First-principles data

When copper at the titanium position in anatase titanium(IV) oxide (charge +2, spin 5/2, about Cs symmetry, nucleus: Cu with 6 O at 1.93 to 2.01 Å, part of the defect and with the most spin) is calculated with HSE06 (remark: a lower, rearranged state exists), the net unpaired spin inside the atomic Voronoi polyhedron is 1.082 electrons, the s-projected spin magnetization within the atom's PAW sphere is -0.012 electrons, the p-projected spin magnetization within the atom's PAW sphere is -0.019 electrons and the d-orbital spin population in the atom's PAW sphere is 1.120 electrons.
We ran DD-PBE0 on HSE06 geometries on molybdenum at an interstitial site in m-hafnium(IV) oxide (charge +3, spin 1/2, about C1 symmetry, nucleus: Mo with 7 O at 2.03 to 2.29 Å and 1 Hf at 2.50 Å, part of the defect and with the most spin) and found that its net unpaired spin inside the atomic Voronoi polyhedron is 0.701 electrons.
We ran r2SCAN on HSE06 geometries on oxygen at an interstitial site neighboring oxygen at an interstitial site in 4H-carborundum (space group P63mc, hexagonal) (4H polytype, charge +1, spin 1/2, about Cs symmetry, nucleus: C with 4 Si at 1.87 to 1.90 Å, 2.93 Å from the atom with the most spin, mean of 2 alike) (remark: this charge is never the stable one) and found that its net unpaired spin inside the atomic Voronoi polyhedron is 0.023 electrons.
We ran HSE06 on aluminum at the lanthanum position in hexagonal lanthanum sesquioxide (space group P-3m1, trigonal) (charge +1, spin 1/2, about Cs symmetry, nucleus: La with 7 O at 2.32 to 2.67 Å, 2.67 Å from the atom with the most spin) and found that its net unpaired spin inside the atomic Voronoi polyhedron is 0.013 electrons, its s-projected spin magnetization within the atom's PAW sphere is 0.001 electrons, its p-projected spin magnetization within the atom's PAW sphere is 0.011 electrons, its d-orbital spin population in the atom's PAW sphere is -0.002 electrons and its f-orbital spin population in the atom's PAW sphere is 0.003 electrons.
We ran PBEsol on HSE06 geometries on cobalt at the indium position in bixbyite diindium trioxide (charge 0, spin 2, on the In site with 6 O at a mean 2.18 Å, about S6 symmetry, nucleus: Co with 6 O at 2.06 to 2.08 Å, part of the defect and with the most spin) and found that its net unpaired spin inside the atomic Voronoi polyhedron is 2.970 electrons.
We ran PBEsol on HSE06 geometries on interstitial B in α-quartz SiO2 (space group P3221) (charge +2, spin 1/2, about C1 symmetry, nucleus: Si with 4 O at 1.58 to 1.77 Å, 2.86 Å from the atom with the most spin) (remark: this charge is never the stable one) and found that its net unpaired spin inside the atomic Voronoi polyhedron is 0.017 electrons.
We ran r2SCAN on HSE06 geometries on a substitutional gold atom neighboring a substitutional aluminum atom in c-elemental silicon (charge +1, spin 1/2, about Cs symmetry, nucleus: Si with 3 Si at 2.34 to 2.36 Å and 1 Al at 2.42 Å, 6.13 Å from the atom with the most spin) and found that its net unpaired spin inside the atomic Voronoi polyhedron is 0.039 electrons.
We ran PBEsol on HSE06 geometries on Si on N's site next to a vacancy of N in β-Si3N4 (space group P63/m) (charge -3, spin 1/2, on the N site with 3 Si at a mean 1.74 Å and the N site with 3 Si at a mean 1.74 Å, about C1 symmetry, nucleus: Si with 3 N at 1.75 to 1.80 Å and 1 Si at 2.18 Å, 5.21 Å from the atom with the most spin) and found that its net unpaired spin inside the atomic Voronoi polyhedron is 0.017 electrons.